Calculated properties

r²SCAN gives a thin film exposing the (111) face of HfIr3 (≈9 Å thick, Hf → V substitution at the outermost Hf sites) a density of states within about 0.2 eV of the Fermi level of 1.069 states/eV per atom.
r²SCAN+SOC gives Cu2Si2Th (space group No. 129) a density of states within about 0.2 eV of the Fermi level of 0.250 states/eV per atom.
r²SCAN gives a two-dimensional crystal of 1T-titanium diselenide (space group No. 164) (2-layer stack) a density of states within about 0.2 eV of the Fermi level of 0.226 states/eV per atom.
LDA gives Co2Rh (space group No. 71) a density of states within about 0.2 eV of the Fermi level of 1.846 states/eV per atom, a mean Fermi velocity of 2.519 10⁵ m/s, a spin polarisation near the Fermi level of 0.13 % and a largest spin moment on one atom of 1.422 μB.
r²SCAN predicts that ZrN (zirconium nitride) (space group No. 194) has a density of states within about 0.2 eV of the Fermi level of 0.325 states/eV per atom and a mean Fermi velocity of 4.965 10⁵ m/s.
GGA-PBEsol gives a thin film exposing the (10-10) face of AuCdSn2 (~12 Å thick, indexed on the ordered crystal's axes, outermost Sn replaced by Si) (remark: doubtful) a density of states within about 0.2 eV of the Fermi level of 0.401 states/eV per atom.
GGA-PBEsol gives the (010) surface of Zr4CN (space group Cmmm) (15.3 Å film) a density of states within about 0.2 eV of the Fermi level of 0.693 states/eV per atom.
optB86b-vdW predicts that delta-WN (space group P-6m2) has a density of states within about 0.2 eV of the Fermi level of 0.499 states/eV per atom and a mean Fermi velocity of 7.179 10⁵ m/s.